Calculated properties

When BiPdSbO6 (P312) (at 300 K) is calculated with r2SCAN, the phonon frequency at 50% of cumulative κ_lat (grain size 100 nm) is 84 cm-1 and the phonon frequency at 90% of cumulative κ_lat (grain size 100 nm) is 264 cm-1. When GdFeO3-type BiRhO₃ is calculated with r2SCAN, the high-frequency dielectric constant ε_∞ is 12.0, the refractive index n is 3.46, the birefringence Δn is 0.279, the reflectance in the transparent region below the gap is 0.304, the electronic part of the polarisability (α_el) is 11.4 Å³ per formula unit and the highest infrared-active longitudinal optical mode frequency is 578 cm-1. We ran r2SCAN+rVV10 and r2SCAN on příbramite (CuSbSe2) (Pnma) and found that its mean longitudinal optical phonon energy is 15 meV. We ran r2SCAN on LiAgV₂O₄F₄ (P2/c, monoclinic) and found that its closest V–O contact distance is 1.61 Å, its closest V–F contact distance is 1.84 Å, its closest Li–F contact distance is 1.99 Å and its closest Ag–O contact distance is 2.33 Å. When K2VAs2 (Ibam) (at 600 K) is calculated with r2SCAN+rVV10, the median mean free path of heat-carrying phonons is 6.1 nm, the median speed of heat-carrying phonons is 2.1 km/s and the median τ_ph (heat carriers) is 2.6 ps. We ran r2SCAN+U and HSE06 on Cs₂CoSiO₄ (Cmc2₁, orthorhombic) and found that its highest infrared-active longitudinal optical mode frequency is 973 cm-1. We ran r2SCAN on Mg₃NF₃ (Pm3̄m, cubic) and found that its absolute Raman efficiency of the dominant peak is 0 ×10⁻⁹ per cm per sr, its Raman efficiency (total) is 0 ×10⁻⁹ per cm per sr and its isotropic average of the electronic dielectric tensor is 2.63. We ran r2SCAN+rVV10 and r2SCAN on GeAsSe (Pnna, orthorhombic) and found that its frequency of the strongest IR mode is 247 cm-1, its intensity of the strongest IR band is 80.7 km/mol, its total infrared intensity is 286 km/mol and its highest infrared-active longitudinal optical mode frequency is 323 cm-1.